Computed values

Ca3N2 (space group C2/m) | r2SCAN meta-GGA | net magnetization 0.00 Bohr magnetons per atom